Computed values

baddeleyite-type HfO2, aluminum-on-hafnium substitution, charge +1, spin 1, about C1 symmetry, nucleus: O with 3 Hf at 2.05 to 2.15 Å, 4.65 Å from the atom with the most spin; HSE06 (remark: a lower, rearranged state exists; the sign means little, as η is near 1); CQ(¹⁷O): -0.79 MHz; quadrupole asymmetry parameter: 0.92
α-quartz SiO2, arsenic–hydrogen defect pair (As_Si–H_i), charge -1, spin 1/2, about C1 symmetry, nucleus: O with 1 Si at 1.60 Å and 1 As at 1.87 Å, 1.87 Å from the atom with the most spin; r2SCAN on HSE06 geometries (remark: this charge is never the stable one); CQ(¹⁷O): -6.24 MHz; local spin population from Voronoi analysis: 0.037 electrons
alpha-Al2O3 (R-3c), arsenic-on-aluminum substitution, charge +1, spin 1/2, about C3 symmetry, nucleus: O with 4 Al at 1.86 to 1.98 Å, 4.17 Å from the atom with the most spin, mean of 3 alike; r2SCAN on HSE06 geometries (remark: this charge is never the stable one); CQ(¹⁷O): 2.14 MHz; local spin population from Voronoi analysis: 0.007 electrons